Simulation summary

amorphous InGaZnO4 of low density (5.24 g/cm³), In atom (bonded to 5 O at 2.04 to 2.42 Å), defect-free, quenched sample 1 by LAK on r²SCAN geometries (remark: such values missed their lab check, which had only other elements; a learned potential made the glass) => ¹¹⁵In NMR quadrupolar coupling parameter C_Q 208 MHz